{"formula": "c-In₂O₃", "case": "iridium-on-indium substitution (IrIn), charge +3, spin 3/2, on the In site with 6 O at a mean 2.18 Å, about S6 symmetry, nucleus: In with 6 O at 2.09 to 2.38 Å, 3.4 Å from the atom with the most spin, mean of 6 alike", "xc": "HSE06", "remark": "the sign means little, as η is near 1", "e²Qq/h of ¹¹⁵In [MHz]": 207, "asymmetry parameter η": 0.93}
{"formula": "monoclinic InGaZnO₄", "sg": "P2/m", "case": "pair made of a gallium vacancy and a tungsten-on-indium substitution (VGa–WIn), Ga and Zn ordered in rows, charge -1, spin 1/2, on the In site with 6 O at a mean 2.19 Å, about C1 symmetry, nucleus: In with 6 O at 2.12 to 2.26 Å, 3.34 Å from the atom with the most spin", "xc": "HSE06", "remark": "sensitive to the k-mesh", "e²Qq/h of ¹¹⁵In [MHz]": 216, "asymmetry parameter η": 0.74, "spin-up minus spin-down electron count in the atom's Voronoi cell [electrons]": 0.013, "s-orbital spin population in the atom's PAW sphere [electrons]": 0.011, "p-projected spin magnetization within the atom's PAW sphere [electrons]": 0.004, "integrated d spin density inside the atomic PAW sphere [electrons]": 0.001}